DFT results

At the r2SCAN + T-matrix and Boltzmann transport level, a Cr atom occupying an Al lattice site in wurtzite AlN (P6_3mc, no. 186) (neutral charge state, spin moment 3 μB, defect density 1×10²⁰ cm⁻³, orientationally averaged) (remark: this method missed its lab check; leaves out scattering by the defect's spin or reorientation) shows a lattice thermal conductivity at 300 K (free paths limited by boundaries to 20 nm) of 29.4 W/(m K), a lattice thermal conductivity at 300 K (free paths limited by boundaries to 100 nm) of 60.3 W/(m K) and a lattice thermal conductivity at 300 K (free paths limited by boundaries to 1000 nm) of 94.5 W/(m K). According to r2SCAN + T-matrix and Boltzmann transport, a Cr atom occupying a Si lattice site in 3C-SiC (+1 charge state with 1 unpaired e⁻, excluding scattering by free carriers) (remark: this method missed its lab check on dopants that give free carriers; the defect's scattering is probably a little low; leaves out scattering by the defect's spin or reorientation; may not be converged in the phonon mesh) has a lattice thermal conductivity at 300 K (1e17 defects/cm³) of 504 W/(m K), a lattice thermal conductivity at 300 K (1e18 defects/cm³) of 496 W/(m K), a lattice thermal conductivity at 300 K (1e19 defects/cm³) of 438 W/(m K), a lattice thermal conductivity at 300 K (1e20 defects/cm³) of 281 W/(m K) and a lattice thermal conductivity at 300 K (1e21 defects/cm³) of 136 W/(m K).